| formula | symmetry | case | theory | remark | result |
|---|---|---|---|---|---|
| ordered MoS1.5Se0.5 | No. 2 | W_Mo center (next to 4 S and 2 Se), 1/8 substitution | PET-OMat-S+D3(BJ) (machine-learned potential) | - | substitution energy 0.25 eV |
| ZrSnS2Se2 | No. 6 | two-dimensional crystal, layer number N = 1 | PBE+D3(BJ) | - | mean density of states in a window of roughly ±0.2 eV centred on E_F 0.182 states/eV per atom |
| Hf2ZrS6 | No. 148 | two-dimensional crystal, layer number N = 1 | HSE06@PBE | - | computed E_gap 2.13 eV |
| Ti5C2N3 | No. 12 | O_C center, 1/6 substitution | r2SCAN | - | mean density of states in a window of roughly ±0.4 eV centred on E_F 0.338 states/eV per atom |
| ordered In0.6Al0.4P0.8As0.2 | No. 8 | Hg_In center (site 2 of 3), 1/9 substitution | PBEsol | - | a 13.46 Å; b 4.030 Å; cell length c 9.957 Å; ⟨d_NN⟩ (dopant site, 4-fold coordination) 2.544 Å; relative change in mean atomic volume -0.198 % |
| silica | - | (001) thin film, thickness ≈ 9 Å, Te substituted for the outermost O | rev-vdW-DF2 | - | CBM depth below vacuum 4.26 eV |
| ZnSiPAs | No. 160 | (11-20) surface plane, 7.8 Å slab | PBEsol | doubtful: it includes the strain energy of another functional's geometry | E_surf 0.56 J m-2 |
| TiCrS4 | P2/m | sheet, 1 layer | HSEsol | - | computed E_gap 0.00 eV |